Computed values

| formula | case | functional | remark | segregation energy from the ninth atomic layer to the sixth atomic layer (negative if favourable) [eV] |
|---|---|---|---|---|
| clean Si(001)-2×1 | neutral Sb atom on Si's site, 2.36 nm² cell | r2SCAN+rVV10 | this method missed its lab check | -0.13 |